| formula | space group | case | theory | remark | result |
|---|---|---|---|---|---|
| Ga₂AlAs₃ | No. 119 | +2.4% biaxial strain in the (001) plane | GW (G0W0 from PBE) | - | calculated VBM–CBM gap 1.31 eV |
| SnWO5 | C2 | +3% uniaxial strain along [010], other dimensions held | PBEsol | doubtful | conduction-band effective mass 1.37 m₀ |